Computed values

Formula & Symmetry & Theory & Density [g/cm³] & Energy above competing phases [meV/atom] & Cohesive energy [eV/atom] \\
\hline
Gd(CN2)F & Cmcm & r2SCAN & 5.95 & 10 & 6.24 \\